Computed values

Compound; Symmetry; Theory; V/N [Å^3/atom]
CaCu4Pt intermetallic; No. 187; DFT-PBEsol; 15